Simulation summary

Q: What does GGA-PBEsol give for Cd₄SnS₄Se [No. 160]?
A: The elastic stiffness coefficient c33 is 114.0 GPa, the elastic stiffness coefficient c44 is 35.96 GPa, the νH is 0.318, the longitudinal wave velocity of the polycrystalline aggregate is 4.385 km/s, the transverse elastic wave velocity in the polycrystal is 2.266 km/s and the Debye temperature derived from elastic moduli is 274.3 K.

Task: estimate the GGA-PBEsol result for CaRh2Al2 [P4/nmm].
Answer: elastic stiffness coefficient c33 150.8 GPa, elastic stiffness coefficient c44 29.62 GPa, νH 0.358, longitudinal wave velocity of the polycrystalline aggregate 5.304 km/s, transverse elastic wave velocity in the polycrystal 2.494 km/s and Debye temperature derived from elastic moduli 320.3 K

Task: estimate the GGA-PBEsol result for Ta₄V₅WC₅ [No. 156].
Answer: elastic stiffness coefficient c33 489.0 GPa, elastic stiffness coefficient c44 104.0 GPa and νH 0.267

Q: What does GGA-PBEsol give for K₅AuP₂ [No. 166]?
A: The elastic stiffness coefficient c33 is 56.20 GPa, the elastic stiffness coefficient c44 is 4.85 GPa, the νH is 0.318, the longitudinal wave velocity of the polycrystalline aggregate is 3.253 km/s, the transverse elastic wave velocity in the polycrystal is 1.681 km/s and the Debye temperature derived from elastic moduli is 181.7 K.

Q: What does GGA-PBEsol give for LaAuZn₂In [No. 119]?
A: The elastic stiffness coefficient c33 is 117.7 GPa, the elastic stiffness coefficient c44 is 44.48 GPa, the νH is 0.356, the longitudinal wave velocity of the polycrystalline aggregate is 3.621 km/s, the transverse elastic wave velocity in the polycrystal is 1.713 km/s and the Debye temperature derived from elastic moduli is 208.7 K.

Q: What does GGA-PBEsol give for Ta₃Ru₃GeSi₂ [No. 189]?
A: The elastic stiffness coefficient c33 is 348.6 GPa, the elastic stiffness coefficient c44 is 117.9 GPa, the νH is 0.312, the longitudinal wave velocity of the polycrystalline aggregate is 5.725 km/s, the transverse elastic wave velocity in the polycrystal is 2.992 km/s and the Debye temperature derived from elastic moduli is 406.9 K.

Q: What does GGA-PBEsol give for ZrNbCGe [No. 164]?
A: The elastic stiffness coefficient c33 is 287.4 GPa, the elastic stiffness coefficient c44 is 144.6 GPa, the νH is 0.257, the longitudinal wave velocity of the polycrystalline aggregate is 6.558 km/s, the transverse elastic wave velocity in the polycrystal is 3.752 km/s and the Debye temperature derived from elastic moduli is 502.6 K.

Task: estimate the rVV10 result for HfTi₂Se₆ [No. 162].
Answer: elastic stiffness coefficient c33 43.27 GPa, elastic stiffness coefficient c44 12.13 GPa and νH 0.248

Q: What does GGA-PBEsol give for AuCoS₂ [No. 166]?
A: The elastic stiffness coefficient c33 is 344.8 GPa, the elastic stiffness coefficient c44 is 27.91 GPa, the νH is 0.328, the longitudinal wave velocity of the polycrystalline aggregate is 4.735 km/s, the transverse elastic wave velocity in the polycrystal is 2.396 km/s and the Debye temperature derived from elastic moduli is 314.7 K.

Task: estimate the GGA-PBEsol result for SrIn₂P₂ [No. 166].
Answer: elastic stiffness coefficient c33 103.0 GPa, elastic stiffness coefficient c44 32.98 GPa, νH 0.240, longitudinal wave velocity of the polycrystalline aggregate 4.587 km/s, transverse elastic wave velocity in the polycrystal 2.682 km/s and Debye temperature derived from elastic moduli 299.9 K

Q: What does HSE12 give for LaAuAgGe₂ [No. 119]?
A: The elastic stiffness coefficient c33 is 152.9 GPa, the elastic stiffness coefficient c44 is 65.20 GPa and the νH is 0.270.

Q: What does GGA-PBEsol give for HfAuAl [P63/mmc]?
A: The elastic stiffness coefficient c33 is 140.6 GPa, the elastic stiffness coefficient c44 is 61.33 GPa, the νH is 0.335, the longitudinal wave velocity of the polycrystalline aggregate is 4.099 km/s, the transverse elastic wave velocity in the polycrystal is 2.040 km/s and the Debye temperature derived from elastic moduli is 262.4 K.

Task: estimate the GGA-PBEsol result for Ir₈Pd [No. 139].
Answer: elastic stiffness coefficient c33 594.8 GPa, elastic stiffness coefficient c44 241.1 GPa, νH 0.261, longitudinal wave velocity of the polycrystalline aggregate 5.463 km/s, transverse elastic wave velocity in the polycrystal 3.109 km/s and Debye temperature derived from elastic moduli 425.6 K

Task: estimate the GGA-PBEsol result for TiNi₃Zn₂ [No. 164].
Answer: elastic stiffness coefficient c33 331.0 GPa, elastic stiffness coefficient c44 37.43 GPa and νH 0.397

Task: estimate the GGA-PBEsol result for Al₃B₃As₄Sb₂ [No. 156].
Answer: elastic stiffness coefficient c33 189.9 GPa, elastic stiffness coefficient c44 35.50 GPa, νH 0.281 and Vickers hardness HV from an empirical formula 6.256 GPa

Q: What does r²SCAN give for Cs₂MgBr₂Cl₂ [No. 139]?
A: The elastic stiffness coefficient c33 is 33.13 GPa, the elastic stiffness coefficient c44 is 3.51 GPa, the ΔH_mix relative to Cs₂MgCl₄ (I4/mmm) and Cs₂MgBr₄ (I4/mmm) is -13.95 meV per atom, the νH is 0.314, the longitudinal wave velocity of the polycrystalline aggregate is 2.872 km/s and the transverse elastic wave velocity in the polycrystal is 1.494 km/s.